Computed values

Al6 Re1 (Cmcm), stoichiometric compound / r²SCAN + transition-state theory with r²SCAN vibrations (remark: this method missed its lab check on diffusion in compounds; a lower path may exist) / Ea of Re net-transport diffusivity (not tracer) at 300 °C, ∥ c 4.35 eV / log10 of the mass-transport (non-tracer) diffusion coefficient of Re along the c axis in cm²/s at 100 °C -56.4 / log10 of the mass-transport (non-tracer) diffusion coefficient of Re along the c axis in cm²/s at 300 °C -35.9 / log10 of the mass-transport (non-tracer) diffusion coefficient of Re along the c axis in cm²/s at 400 °C -30.2 / Arrhenius pre-exponential term for net Re transport diffusivity along [001], not tracer diffusivity 200 cm²/s / Va of D_Re parallel to the c-axis (net-transport diffusivity, not tracer) -1.12 atomic volumes